Calculated properties

Q: What does r2SCAN+rVV10 give for the band of the O-H stretch of hydrogen-bonded OH bonded to Si (the 2nd highest in wavenumber of 3 such; one mode per cell) at the reacting site before the step O-H* + HfCl4 → O-HfCl3* + HCl on amorphous SiO2 with 4.1 OH per nm² (1.5 nm² cell) (remark: such values missed their lab check in r2SCAN+rVV10; one small patch, and a learned potential made the glass)?
A: The harmonic frequency is 3607 cm-1 and the harmonic wavenumber with deuterium substituted for hydrogen is 2625 cm-1.

Task: estimate the HSE06 at r2SCAN's lattice result for the (C(i)–Sc(Si)) defect complex in 4H-SiC [P63mc] (4H polytype, charge -2, Cs symmetry, local vibrational mode: the 3rd highest of 3, in a phonon gap) (remark: its lab check passed, but had no case like this).
Answer: harmonic vibrational frequency 660 cm-1

Q: What does rev-vdW-DF2 give for the band of the O-H stretch of hydrogen-bonded OH bonded to two Al (one mode per cell) at the reacting site before the step O-MoF5* + H2O → O-MoF4(OH)* + HF (earlier: MoF6 binds at O-H and loses F as HF) on α-Al2O3(0001) (hydroxylated, bridging OH: 15.3 nm⁻²) (1.4 nm² per periodic cell) (remark: such values missed their lab check in r2SCAN+rVV10)?
A: The harmonic frequency is 3690 cm-1.

Q: What does rev-vdW-DF2 give for the band of the Hf-Cl stretch of Cl bonded to Hf (mixed with the motion of the slab's own bonds; the lower in wavenumber of 2 such; one mode per cell) at the reacting site after the step N-H* + HfCl4 → N-HfCl3* + HCl on Si(100)-(2×1), with one NH2 and one H on each dimer, and every NH2 on the same side of the row (1.2 nm² cell) (remark: the product may have lower forms; less sure, as it couples to atoms that were held)?
A: The harmonic frequency is 298 cm-1.

Task: estimate the RPBE at r2SCAN's lattice result for the C(O) defect in monoclinic Ga2O3 (charge -2, at a 4-fold site of O, Cs symmetry, local vibrational mode: the only one, mainly a stretch of Ga-C) (remark: its lab check passed, but had no case like this).
Answer: harmonic vibrational frequency 925 cm-1

Task: estimate the rev-vdW-DF2 result for the band of the Zn-C stretch of CH2 bonded to C and Zn (one mode per cell) at the reacting site after the step O-H* + ZnEt2 → O-ZnEt* + C2H6 on hydroxylated monoclinic HfO2(-111) slab carrying 2.3 bridging and 2.3 terminal OH groups per square nanometer (1.3 nm² per periodic cell) (remark: such values missed their lab check in r2SCAN+rVV10; the product may have lower forms).
Answer: harmonic frequency 531 cm-1

Task: estimate the PBEsol at r2SCAN's lattice result for Ti on Si's site next to interstitial H in β-Si3N4 [P63/m] (charge -2, Cs symmetry, local vibrational mode: the highest of 7).
Answer: harmonic mode frequency ω (84-site supercell, Brillouin zone sampled at one point) 1716 cm-1

Task: estimate the DFT (PBEsol) result for the band of the C-H stretch of CH3 bonded to N (the highest in wavenumber of 3 such; 3 modes per cell) at the reacting site after the step N-H* + Hf(NMe2)4 → N-Hf(NMe2)3* + HNMe2 on AlN(10-10), with one NH2 on each top Al and one H on each top N (0.9 nm² cell) (remark: the product may have lower forms).
Answer: intensity-weighted mean harmonic frequency 3016 cm-1